{"compound": "α-Ge", "system": "oxygen–oxygen defect pair (O_i–O_i), at the measured lattice, charge 0, Cs symmetry, local vibrational mode: the 4th highest of 4, shared by the defect's O and O", "method": "r2SCAN", "vibrational frequency in the harmonic approximation [cm^-1]": 493, "harmonic vibrational wavenumber after ¹⁶O → ¹⁸O substitution of both defect O atoms [cm^-1]": 474}
{"compound": "clean Si(100)-p(2×2) surface with asymmetric dimers", "system": "C atom (bonded to 3 H and N; one of 3 alike) of intact adsorbed NMe3, coverage 0.85 per nm²", "method": "r2SCAN ΔSCF on r2SCAN+rVV10 geometries", "binding energy Eb of the carbon 1s level with respect to the vacuum level of the surface without adsorbates (calibrated to one measured line) [eV]": 291.24}
{"compound": "gaseous W(CO)3(NCMe)", "system": "name: (acetonitrile)tricarbonyltungsten", "method": "ωB97M-V//ωB97X-D3(BJ)", "remark": "not checked against measurements", "adiabatic ionisation energy [eV]": 6.63}
{"compound": "Ni-Al compound NiAl", "space_group": "No. 221", "system": "aluminum vacancy", "method": "PBEsol", "remark": "the same calculation in r2SCAN missed its lab check on diffusion in compounds; its lowest form is Ni vacancy plus Ni on Al's site", "effective defect formation energy in the stoichiometric compound at 300 °C [eV]": 1.26}
{"compound": "gaseous PhSH", "system": "name: benzenethiol", "method": "ωB97X-D3(BJ)", "zero point energy (ZPE) [eV]": 2.744}
{"compound": "gas-phase dissociation CoCp(CO) → CoCp + CO", "method": "ωB97M-V//ωB97X-D3(BJ)", "remark": "not checked against measurements", "D_0 [eV]": 1.74}
{"compound": "O at the S site of a free-standing 2H-phase Janus MoSSe monolayer", "method": "HSE06", "remark": "such sites, shapes and spins missed their lab check", "net spin magnetic moment (q = +1) [μB]": 1, "O–Mo bond length to the nearest neighbor (q = +1) [Å]": 2.03, "net atomic charge of O from Bader analysis, charge state +1 [e]": -1.08, "net spin magnetic moment (q = 0) [μB]": 0.0, "O–Mo bond length to the nearest neighbor (q = 0) [Å]": 2.05, "net atomic charge of O from Bader analysis, charge state 0 [e]": -1.09}
{"compound": "Ru growth on Ru(10-11) by thermal ALD, half-cycle A: RuO4, half-cycle B: N2H4", "system": "doses: 10 Pa for 2 s then 100 Pa for 10 s, with 5 s purges", "method": "a mean-field microkinetic model on RPBE//rev-vdW-DF2 (worse than guessing on published processes)", "remark": "this model missed its lab check", "low-temperature edge of the ALD window for temperatures scanned from 50 to 400 °C [°C]": 150, "maximum ALD window temperature in a 50–400 °C scan [°C]": 275}
{"compound": "amorphous In-Ga-Zn oxide (In:Ga:Zn = 2:1:2)", "system": "In atom (neighbours O at 2.01, 2.06, 2.08 and 2.09 Å; nearest metal Ga at 3.20 Å; 2.88 Å from the defect) at interstitial H (charge 0; as H on metal; nearest metals Zn at 1.7 Å, Ga at 2.0 Å, In at 2.9 Å, In at 3.0 Å and Ga at 3.2 Å)", "method": "r2SCAN", "remark": "a learned potential made the glass; the structure isn't a minimum in HSE06; this method's Ga and In couplings were 30 to 70% too small in two measured radicals; the isotropic part lacks core polarization; this form is never the stable one in HSE06", "isotropic hyperfine interaction with the indium-115 nucleus [MHz]": -25.9, "¹¹⁵In hyperfine interaction along the principal axis of weakest coupling [MHz]": -25.6, "principal ¹¹⁵In hyperfine coupling constant of intermediate magnitude [MHz]": -25.7, "¹¹⁵In hyperfine coupling tensor principal component (largest in magnitude) [MHz]": -26.3}
{"compound": "amorphous In-Ga-Zn oxide (In:Ga:Zn = 1:1:4)", "system": "In atom (bonded to 5 O; 2.52 Å from the defect) at interstitial H (charge -1; as a hydroxyl; nearest metals Zn at 2.5 Å, In at 2.5 Å, Zn at 2.6 Å, Zn at 2.6 Å and In at 2.7 Å)", "method": "LAK on r2SCAN geometries", "remark": "such values missed their lab check, which had only other elements; a learned potential made the glass; it may ionize in a larger cell; metals trap two of the electrons, and in HSE06 such forms are almost never as stable as charge +1; includes a lasting rearrangement of the glass", "¹¹⁵In quadrupolar coupling constant C_Q [MHz]": -87}
{"compound": "the gas-phase ligand exchange SnCl4 + Al(CH3)3 → Sn(CH3)Cl3 + Al(CH3)2Cl", "method": "PW6B95-D3(BJ)//ωB97X-D3(BJ)", "remark": "not checked against measurements", "activation enthalpy ΔH‡ at 298 K for the singlet pathway from isolated reactants [kJ/mol]": -12.5}
{"compound": "bare amorphous Al2O3", "system": "reaction AlCl3(py)* + pyridine(g) → AlCl3(py)2* (py = pyridine) at a top Al atom (originally bonded to 3 O), 1.11 nm² cell", "method": "ωB97M-V//r2SCAN+rVV10", "remark": "not checked against measurements; a state may be metastable; crowded by its periodic images; one patch of a glass that a learned potential made", "ΔE_rxn for the ligand-uptake step [eV]": -0.75}